Computed values

DFT (r2SCAN) run on (001) Al2Au4La3 surface (C2/m), Au termination above Al finished: Δz of surface Au (positive away from the slab center) = -0.45 Å
DFT (r2SCAN) run on (100) AgAuTa surface (P4/nmm), half a layer of AgAuTa termination above AgAuTa finished: Δz of surface Ta (positive away from the slab center) = -0.22 Å, Δz of surface Ag (positive away from the slab center) = -0.13 Å, Δz of surface Au (positive away from the slab center) = -0.05 Å
DFT (r2SCAN) run on (001) NaO6OsPr2 surface (P2_1/c), half a layer of Pr termination above O finished: Δz of surface Pr (positive away from the slab center) = -0.38 Å
DFT (r2SCAN) run on (001) CrB-type GaLa surface, GaLa termination above GaLa finished: Δz of surface La (positive away from the slab center) = -0.05 Å, Δz of surface Ga (positive away from the slab center) = -0.32 Å
DFT (r2SCAN) run on (001) stannite copper zinc germanium sulfide surface, half a layer of Cu termination above 2 S finished: Δz of surface Cu (positive away from the slab center) = -0.98 Å
r2SCAN+rVV10 run on (001) AsLaTe surface (Pnma), LaTe termination above As finished: Δz of surface Te (positive away from the slab center) = 0.15 Å, Δz of surface La (positive away from the slab center) = -0.37 Å
DFT (r2SCAN) run on (100) InNa surface (Fd-3m), half a layer of InNa termination above InNa finished: Δz of surface Na (positive away from the slab center) = 0.27 Å, Δz of surface In (positive away from the slab center) = -0.20 Å
DFT (r2SCAN) run on (010) Ga3NiRu2 surface (Cmmm), Ga termination above Ru finished: Δz of surface Ga (positive away from the slab center) = 0.10 Å
DFT (r2SCAN) run on (001) zirconium digermanide surface (Cmcm), ZrGe2 termination above ZrGe2 finished: Δz of surface Zr (positive away from the slab center) = -0.14 Å
DFT (r2SCAN) run on VH2 (I4/mmm), (100) surface, ending in half a plane of VH2 over VH2 finished: Δz of surface H (positive away from the slab center) = 0.12 Å, Δz of surface V (positive away from the slab center) = -0.15 Å
DFT (r2SCAN) run on (100) C3Nb2Zr2 surface (C2/m), half a layer of C termination above Zr finished: Δz of surface C (positive away from the slab center) = -0.23 Å
DFT (r2SCAN) run on (011) BaO5Y2Zn surface (Pnma), Zn termination above O finished: Δz of surface Zn (positive away from the slab center) = -0.40 Å
r2SCAN+rVV10 run on (111) NaCl-type gadolinium monotelluride surface, half a layer of Te termination above Gd finished: Δz of surface Te (positive away from the slab center) = 0.00 Å
DFT (r2SCAN) run on keatite (SiO2) (P43212), (001) surface, ending in half a plane of O over half a plane of O, O, 3 Si, O, 2 O, 2 O, O, 3 Si, O, 2 O, 2 O, O, 3 Si, O and 2 O finished: Δz of surface O (positive away from the slab center) = -0.67 Å
DFT (r2SCAN) run on NiCu (P63/mmc), (10-11) surface, ending in half a plane of Cu over Ni finished: Δz of surface Cu (positive away from the slab center) = -0.12 Å
DFT (r2SCAN) run on (100) BLa2Rh6 surface (Fm-3m), half a layer of La2Rh2 termination above Rh4B finished: Δz of surface Rh (positive away from the slab center) = -0.52 Å, Δz of surface La (positive away from the slab center) = -0.24 Å
DFT (r2SCAN) run on (110) tricobalt boride surface (Pnma), CoB termination above 4 Co finished: Δz of surface B (positive away from the slab center) = -0.08 Å, Δz of surface Co (positive away from the slab center) = -0.15 Å
r2SCAN+rVV10 run on (100) MgSe2Zn surface (Pmn2_1), MgSe2Zn termination above MgSe2Zn finished: Δz of surface Mg (positive away from the slab center) = -0.33 Å, Δz of surface Zn (positive away from the slab center) = -0.55 Å
DFT (r2SCAN) run on (010) cesium hydrogen sulfate surface (P2_1/c), half a layer of O termination above O finished: Δz of surface O (positive away from the slab center) = 0.00 Å
DFT (r2SCAN) run on (10-1) CaO10S3 surface (P2_1/c), half a layer of O termination above half a layer of O, O, S3O2, CaO4, 2 O, CaO4, S3O2, O and 2 O finished: Δz of surface O (positive away from the slab center) = -0.02 Å
DFT (r2SCAN) run on CoPdSb2 (P-3m1), (10-10) surface, ending in Sb over CoPd finished: Δz of surface Sb (positive away from the slab center) = -0.09 Å
r2SCAN+rVV10 run on (001) AgP15 surface (P-1), P termination above 2 P, 2 P, P and P finished: Δz of surface P (positive away from the slab center) = 0.03 Å
DFT (r2SCAN) run on (100) Ga2RuSc3 surface (P4/mmm), half a layer of Sc termination above RuGa2 finished: Δz of surface Sc (positive away from the slab center) = -0.17 Å
DFT (r2SCAN) run on (112) Co3Rb2S4 surface (Ibam), S termination above Rb finished: Δz of surface S (positive away from the slab center) = -0.07 Å